Computed values

wurtzite AlN, B_Al–Y_Al complex, charge -1, spin 1/2, about Cs symmetry, nucleus: N with 1 B at 1.52 Å, 2 Al at 1.86 Å and 1 Y at 2.17 Å, 1.52 Å from the atom with the most spin; HSE; isotropic ¹⁴N hyperfine coupling a 2.92 MHz; axial ¹⁴N hyperfine coupling b (A∥ = a + 2b) 2.41 MHz; net spin on the atom (in its Voronoi cell) 0.048 electrons; net s spin on the atom (in its PAW sphere) 0.001 electrons; net p spin on the atom (in its PAW sphere) 0.019 electrons